Computed values

Compound & Case & Functional & Remark & Infrared intensity I$_⊥$ (per cell, field perpendicular to the surface plane) [km/mol] \\
\hline
OH-terminated α-cristobalite SiO$_2$(101) with 4.9 single Si-OH groups per nm² & band of the antisymmetric C-H stretch of CH3 bonded to N (the higher in wavenumber of 2 such; 5 modes per cell) at the reacting site after the step O-H* + HfCp(NMe2)3 → O-Hf(NMe2)3* + CpH, 1.6 nm² per periodic cell & GGA-PBEsol & not checked against measurements; the product may have lower forms & 13 \\